First-principles data

## orthorhombic Zn3TeS2 (Imm2, #44), (100) surface
r2SCAN results
r2SCAN molecular adsorption energy of H2: -0.06 eV

## hexagonal GaCoZr (P-62m, #189), (11-21) surface
r2SCAN results
r2SCAN molecular adsorption energy of H2: -0.30 eV

## orthorhombic Tc4Ti3U (Pmmm, #47), (112) surface
r2SCAN results
r2SCAN molecular adsorption energy of H2: -0.22 eV

## tetragonal Cu2DyGe2 (I4/mmm, #139), (001) surface
r2SCAN results
r2SCAN molecular adsorption energy of H2: -0.24 eV

## rhombohedral GaCu2Ba2 (R-3m, #166), (0001) surface
r2SCAN results
r2SCAN molecular adsorption energy of H2: -0.11 eV

## hexagonal Ni13Y3B2 (P6/mmm, #191), (0001) surface
r2SCAN results
r2SCAN molecular adsorption energy of H2: -0.28 eV

## hexagonal DyNd3 (P63/mmc, #194), (0001) surface
r2SCAN results
r2SCAN molecular adsorption energy of H2: -0.13 eV

## tetragonal Cd3Mg2Se5 (I-4m2, #119), (1110) surface
r2SCAN results
r2SCAN molecular adsorption energy of H2: -0.12 eV

## orthorhombic RuBa2O3 (Immm, #71), (001) surface
r2SCAN results
r2SCAN molecular adsorption energy of H2: -0.14 eV

## trigonal Mg2CaSb2 (P-3m1, #164), (10-11) surface
r2SCAN results
r2SCAN molecular adsorption energy of H2: -0.09 eV

## monoclinic Cu2GdO4 (C2/c, #15), (111) surface
r2SCAN results
r2SCAN molecular adsorption energy of H2: -0.72 eV

## Nb5Te4 (I4/m), (110) surface
r2SCAN results
r2SCAN molecular adsorption energy of H2: -0.32 eV

## rhombohedral Pr2TeS (R3m, #160), (01-12) surface
r2SCAN results
r2SCAN molecular adsorption energy of H2: -0.24 eV

## tetragonal Zn2La4O (I4/mmm, #139), (001) surface
r2SCAN results
r2SCAN molecular adsorption energy of H2: -0.10 eV

## tetragonal ZnNaAs (P4/nmm, #129), (100) surface
r2SCAN results
r2SCAN molecular adsorption energy of H2: -0.07 eV

## rhombohedral Hf2CN (R-3m, #166), (10-14) surface
r2SCAN results
r2SCAN molecular adsorption energy of H2: -0.14 eV